Simulation summary

Formula	Symmetry	Case	Method	Result
grossite (calcium dialuminate)	-	-	r2SCAN meta-GGA	a-axis lattice thermal conductivity at 600 K (r2SCAN, phonon BTE) 4.66 W/mK; component of the lattice thermal conductivity tensor along b at 600 K (DFT-r2SCAN, BTE) 4.24 W/mK; r2SCAN BTE lattice thermal conductivity along c at 600 K 6.32 W/mK; Λ at κ$_{cum}$/κ$_L$ = 0.5 (r2SCAN phonon BTE, 600 K) 13.9 nm; lattice contribution to the thermal conductivity at 600 K (directional average, single isotope per element, r2SCAN + BTE) 5.14 W/mK; r2SCAN BTE 4ph share of heat-carrying phonon scattering at T = 600 K 12.9 %
In2TiO5	Pnma	(101) surface	r2SCAN meta-GGA	ionisation energy 6.65 eV